Calculated properties

Task: estimate the r²SCAN+rVV10 result for an O atom (in C3H7AlO; bonded to C and Al) of the adsorbed product of the step O-H* + O-AlMe(OiPr)* → (O)2Al(OiPr)* + CH4 (earlier: AlMe2(OiPr) monomer binds at O-H and loses Me as CH4) on hydroxylated (0001) surface of α-Al2O3 with a bridging OH density of 15.3 nm⁻² (adsorbate coverage of 0.73 per nm²) (remark: the product may have lower forms).
Answer: vertical position with respect to the top non-H surface atom prior to adsorption 2.3 Å

Q: What does r²SCAN+rVV10 give for a C atom (bonded to O and Co; C-O 1.14 Å, C-Co 1.73 Å) of intact adsorbed CoCp(CO)2 on fluorinated monoclinic HfO2(-111), with 18.3 F per nm² (coverage 0.76 per nm²) (remark: the surface is metastable, as it has a lower form; a bond of the surface opens)?
A: The vertical position with respect to the top non-H surface atom prior to adsorption is 2.6 Å.

Q: What does r²SCAN+rVV10 give for an N atom (in C12H29N3Ta; bonded to 2 C and Ta; N-C 1.47 to 1.48 Å, N-Ta 2.03 Å) of the adsorbed product of the step O-H* + Ta(NtBu)(NEt2)3 → O-Ta(NtBu)(NEt2)2* + HNEt2 on monoclinic ZrO2(-111) hydroxylated to 4.5 bridged OH groups/nm² (adsorbate coverage of 0.75 per nm²) (remark: the product may have lower forms)?
A: The vertical position with respect to the top non-H surface atom prior to adsorption is 1.5 Å.

Task: estimate the r²SCAN+rVV10 result for a C atom (bonded to O and 2 C, and to Mo of the surface; C-O 1.42 Å, C-C 1.47 to 1.51 Å, C-surface Mo 2.36 Å; one of 2 alike) of intact adsorbed Ru(acac)3 on pristine molybdenum (110) substrate (adsorbate coverage of 0.65 per nm²) (remark: partly dissociated, with a bond stretched by over 18%; at best metastable, as a reacted form is lower).
Answer: vertical position with respect to the top non-H surface atom prior to adsorption 2.1 Å

Task: estimate the r²SCAN+rVV10 result for an N atom (bonded to 2 C and Sn; N-C 1.44 Å, N-Sn 2.04 Å) of intact adsorbed Sn(NMe2)4 on bare β-Si3N4(0001) (coverage 0.67 per nm²) (remark: the surface is metastable, as it has a lower form).
Answer: vertical position with respect to the top non-H surface atom prior to adsorption 3.4 Å

Q: What does r²SCAN+rVV10 give for an F atom (bonded to 3 La of the surface; F-surface La 2.51 to 2.62 Å; one of 2 alike) of reacted hexafluorobutadiene (split into 3 × F (on La) and C4F3 (on La and O)) on bare hexagonal La2O3(0001) (coverage 0.83 per nm²) (remark: other products may be lower)?
A: The vertical position with respect to the top non-H surface atom prior to adsorption is 0.7 Å.

Task: estimate the r²SCAN+rVV10 result for a Cl atom (in Cl3Si; bonded to Si; Cl-Si 2.06 Å; one of 2 alike) of the adsorbed product of the step Si2Cl6 → SiCl3* + SiCl3* (SiCl3 = trichlorosilyl) on clean InP(110) slab (adsorbate coverage of 0.68 per nm²) (remark: the product may have lower forms).
Answer: vertical position with respect to the top non-H surface atom prior to adsorption 3.5 Å

Task: estimate the r²SCAN+rVV10 result for a Zr atom (in C9H17N2Zr; bonded to 2 N and 5 C, and to 2 F of the surface) of reacted ZrCp(NMe2)3 (split into C9H17FN2Zr (with F from the slab, on F) and C2H6N (on Si)) on Si(100)-(2×1), with one F on each dimer atom (coverage 0.85 per nm²) (remark: other products may be lower).
Answer: vertical position with respect to the top non-H surface atom prior to adsorption 2.2 Å